First-principles data

crystal & space group & case & method & outward displacement of the outermost Te atoms relative to the slab centre [Å] \\
\hline
Ge2SbTe4 & C2/m & (001) surface, ending in Te over Ge & r²SCAN+rVV10 & 0.16 \\